* hydroxylated m-HfO$_{2}$(001) at a bridging OH coverage of 7.6 nm⁻², C atom (in C11H24N3Zr; bonded to 3 H and N; one of 5 alike) of reacted ZrCp(NMe2)3 (turned into C11H24N3Zr (with H from the slab, on Hf and O)), adsorbate coverage of 0.95 per nm²: HSE06 ΔSCF on r2SCAN+rVV10 geometries (remark: its lab check passed, but had no case like this; other products may be lower) core-level C 1s binding energy (from the vacuum level of the adsorbate-free surface, calibrated to one measured line) 290.79 eV
* clean (100) surface of copper, C atom (in C6H5CoO; bonded to O and Co, and to 2 Cu of the surface) of the adsorbed product of the step CoCp(CO)2 → Co(C5H5)(CO)* + CO*, adsorbate coverage of 0.99 per nm²: r2SCAN ΔSCF on r2SCAN+rVV10 geometries (remark: its lab check passed, but had no case like this; the product may have lower forms) core-level C 1s binding energy (from the Fermi level, calibrated to one measured line) 285.59 eV
* fluorinated hexagonal (wurtzite) ZnO(10$\bar{1}$0) with a surface F density of 11.9 nm⁻², C atom (in C5HF6O2; bonded to O and 2 C; one of 2 alike) of reacted hexafluoroacetylacetone (enol) (split into C5HF6O2 (on Zn) and H (on O)), adsorbate coverage of 0.75 per nm²: HSE06 ΔSCF on r2SCAN+rVV10 geometries (remark: its lab check passed, but had no case like this; the surface is metastable, as it has a lower form; other products may be lower; less sure, as electrons probably drifted into a level that the hole pulls down) core-level C 1s binding energy (from the vacuum level of the adsorbate-free surface, calibrated to one measured line) 294.09 eV
* (0001) face of beta-Si$_{3}$N$_{4}$ bearing 6.0 OH and 6.0 NH species per square nanometre, C atom (bonded to 3 H and Al; one of 2 alike) of intact adsorbed AlMe2Cl, adsorbate coverage of 0.67 per nm²: HSE06 ΔSCF on r2SCAN+rVV10 geometries (remark: its lab check passed, but had no case like this; the surface is metastable, as it has a lower form; a bond of the surface opens) core-level C 1s binding energy (from the vacuum level of the adsorbate-free surface, calibrated to one measured line) 287.95 eV
* clean (110) surface of molybdenum, C atom (bonded to 3 C and Hf; one of 2 alike) of intact adsorbed Hf(MeCp)2Me(OMe), adsorbate coverage of 0.65 per nm²: PBEsol ΔSCF on r2SCAN+rVV10 geometries (remark: its lab check passed, but had no case like this; partly dissociated, with a bond stretched by over 18%; at best metastable, as a reacted form is lower) core-level C 1s binding energy (from the Fermi level, calibrated to one measured line) 285.10 eV
* a-Al$_{2}$O$_{3}$ functionalized with OH at 7.2 groups/nm², C atom (in a molecule with no bond to the surface; bonded to 3 H and C; one of 3 alike) of intact adsorbed (2,4-dimethylpentadienyl)(ethylcyclopentadienyl)ruthenium, adsorbate coverage of 0.90 per nm²: r2SCAN ΔSCF on r2SCAN+rVV10 geometries (remark: its lab check passed, but had no case like this; one small patch, and a learned potential made the glass; the surface is metastable, as it has a lower form) core-level C 1s binding energy (from the vacuum level of the adsorbate-free surface, calibrated to one measured line) 289.77 eV
* bare GaAs(110), C atom (bonded to 2 H, C and Al; one of 2 alike) of intact adsorbed AlEt3, coverage 0.74 per nm²: HSE06 ΔSCF on r2SCAN+rVV10 geometries (remark: its lab check passed, but had no case like this; partly dissociated, with a bond stretched by over 18%) core-level C 1s binding energy (from the vacuum level of the adsorbate-free surface, calibrated to one measured line) 288.55 eV
* Si$_{0.5}$Ge$_{0.5}$(100) with Si–OH and Ge–H on every dimer, alternating sides along the dimer row, C atom (in C5H13AlO; bonded to H, O and 2 C) of reacted AlMe2(OiPr) (turned into C5H14AlO2 (with OH from the slab, on Si)), adsorbate coverage of 0.82 per nm²: r2SCAN ΔSCF on r2SCAN+rVV10 geometries (remark: its lab check passed, but had no case like this; one random arrangement of the alloy; other products may be lower; less sure, as electrons probably drifted into a level that the hole pulls down) core-level C 1s binding energy (from the vacuum level of the adsorbate-free surface, calibrated to one measured line) 291.03 eV
* chlorinated rutile TiO2(110), with 2.6 terminal Cl and 2.6 bridging Cl per nm², C atom (bonded to 2 H, O and C) of intact adsorbed EtOH, adsorbate coverage of 0.87 per nm²: HSE06 ΔSCF on r2SCAN+rVV10 geometries (remark: its lab check passed, but had no case like this) core-level C 1s binding energy (from the vacuum level of the adsorbate-free surface, calibrated to one measured line) 292.67 eV
* clean (0001) surface of ruthenium, C atom (bonded to 2 H, O and C; one of 3 alike) of intact adsorbed (3-aminopropyl)triethoxysilane, adsorbate coverage of 0.63 per nm²: r2SCAN ΔSCF on r2SCAN+rVV10 geometries (remark: its lab check passed, but had no case like this) core-level C 1s binding energy (from the Fermi level, calibrated to one measured line) 286.65 eV
* α-cristobalite SiO$_{2}$(101) surface with 4.9 NH$_{2}$ groups per nm², C atom (in C6H18N3Sn; bonded to 3 H and N; one of 6 alike) of the adsorbed product of the step N-H* + Sn(NMe2)4 → N-Sn(NMe2)3* + HNMe2, adsorbate coverage of 0.61 per nm²: r2SCAN ΔSCF on r2SCAN+rVV10 geometries (remark: its lab check passed, but had no case like this; one of several forms of this termination; the surface is metastable, as it has a lower form; the product may have lower forms) core-level C 1s binding energy (from the vacuum level of the adsorbate-free surface, calibrated to one measured line) 290.17 eV
* bare W(110), C atom (bonded to 2 H, C and S) of intact adsorbed BuSH, coverage 0.88 per nm²: r2SCAN ΔSCF on r2SCAN+rVV10 geometries (remark: its lab check passed, but had no case like this; at best metastable, as a reacted form is lower) core-level C 1s binding energy (from the Fermi level, calibrated to one measured line) 285.02 eV
* clean TiN(100) slab, C atom (in C4H13N2Si; bonded to 3 H and N; one of 4 alike) of the adsorbed product of the step SiH(NMe2)3 → SiH(NMe2)2* + NMe2*, adsorbate coverage of 0.86 per nm²: PBEsol ΔSCF on r2SCAN+rVV10 geometries (remark: its lab check passed, but had no case like this; the program warned about the relaxation's electronic state; the product may have lower forms; the hole is probably overscreened in this small cell; a charge-transfer final state, so the main line may lie higher) core-level C 1s binding energy (from the Fermi level, calibrated to one measured line) 286.64 eV